We ran r2SCANh on Pb₁₅Tm₈MgSb₈O₄₈ (P1) (remark: 4f levels left out) and found that its calculated E_gap is 4.1 eV. When Mg2MoO5 (C2/m) is calculated with r²SCAN, the formation energy per atom is -2.6 eV/atom. We ran r²SCAN on Na₂SO₄-V and found that its volumetric mass density is 2.70 g/cm3, its energy relative to competing phases is -145 meV atom⁻¹ and its cohesive energy is 4.32 eV/atom. When it is measured, the density is 2.66 g/cm³ (thenardite, from specific gravity) and the cohesive energy is 687.7 kcal/mol (standard atomization enthalpy). We ran PBEsol on GaTi₁₅O₃₂ (P4̄m2) and found that its calculated E_gap is 0.0 eV. When Tm₂InTe (R3̄m) is calculated with r²SCAN, the volumetric mass density is 8.54 g/cm3, the energy relative to competing phases is 82 meV atom⁻¹ and the density of states at the Fermi level is 0.35 per eV per atom. We ran r²SCAN on the (211) surface of LuRh2Tl (Fm-3m) and found that its surface energy per unit area is 1.6 J/m². When Cd₅OS₄ (Cmc2₁) is calculated with HSE06+D3, the calculated minimum direct band gap is 1.55 eV, the calculated energy gap including spin-orbit interaction is 1.55 eV, the volumetric mass density is 5.23 g/cm3 and the energy relative to competing phases is 47 meV atom⁻¹. We ran the study of a defect (r2SCAN, against HSE06's band edges, with one trapped carrier's self-interaction removed) on Cd on Sr's site in K2SrTh2Mo6O24 (P-1) and found that its ΔEf of the defect at midgap under optimal growth conditions for its formation is 0.31 eV. When CaSbO₃ (P2₁/c) is calculated with HSE06, the calculated E_gap is 2.5 eV. We ran HSE06 on Zn2BeO3 (Imm2) and found that its calculated minimum direct band gap is 3.56 eV. We ran r²SCAN on Hf₂NiGa₃ (Cm) and found that its B0 is 141 GPa. When Na₂PtTe₂ (Cmc2₁) is calculated with r2SCAN+rVV10, the calculated minimum direct band gap is 1.51 eV. We ran r2SCAN+U+rVV10 on Ni₅O₆ (C2/m) and found that its formation energy per atom is -1.1 eV/atom. We ran r2SCAN+D4 on La3AlC3 (Pmma) and found that its formation energy per atom is -0.4 eV/atom. We ran r2SCAN+rVV10 on the (331) surface of Ti2ReOs (Fm-3m) and found that its surface energy per unit area is 3.6 J/m². We ran r²SCAN on Tm₄Ni₃Ga (Pmm2) and found that its B0 is 85 GPa.